{"compound": "yttrium gold silicide (YAu2Si2)", "space_group": "I4/mmm", "method": "r²SCAN", "volume per atom [Å³ per atom]": 18.4}
{"compound": "TbSBr", "space_group": "Pmmn", "method": "HSE06+D3(BJ)", "remark": "not the ground state", "max. atomic spin moment ms [Bohr magnetons]": 5.990}
{"compound": "YSeI", "space_group": "Pmmn", "method": "MACE-MPA-0+D3(BJ) (machine-learned potential)", "lowest optical phonon frequency at Γ (imaginary shown as negative) [cm^-1]": 40.63}
{"compound": "ordered GeS0.5Te1.5", "space_group": "Cm", "method": "rVV10", "remark": "without LO-TO splitting", "maximum zone-center phonon frequency (no LO-TO splitting) [cm^-1]": 340}
{"compound": "AlBAs2", "space_group": "P-4m2", "system": "under biaxial strain of -2% in the (100) plane", "method": "DFT-LDA", "computed energy band gap [eV]": 0.28}
{"compound": "WReTeSe3", "space_group": "Pmn21", "method": "HISS", "density of electronic states g(E) within roughly 0.4 eV on either side of the Fermi level [states/eV per atom]": 0.307}
{"compound": "silver copper gallium selenide (AgCuGa2Se4)", "space_group": "I-4", "system": "at 6 gigapascals", "method": "GGA-PBEsol", "lowest optical phonon frequency at Γ (imaginary shown as negative) [cm^-1]": 22.38}
{"compound": "ordered Sn0.5Ge0.25Si0.25", "space_group": "Pmm2", "method": "optB88-vdW", "density of electronic states g(E) within roughly 0.2 eV on either side of the Fermi level [states/eV per atom]": 0.068}